DFT results

crystal & symmetry & theory & result \\
\hline
TiSn & P6$_3$/mmc & r2SCAN & volumetric mass density 5.131 g/cm³; average nearest-neighbor distance 2.721 Å; lattice parameter along the a axis 4.783 Å; cell length c 5.441 Å; average nearest-neighbor distance at the 4-coordinate Ti site 2.741 Å \\
CdIn$_4$Se$_7$ & C2/c & r2SCAN & volumetric mass density 5.032 g/cm³; average nearest-neighbor distance 2.589 Å; lattice parameter along the a axis 17.27 Å; b 11.78 Å; cell length c 7.463 Å; β angle of the conventional unit cell 102.2 ° \\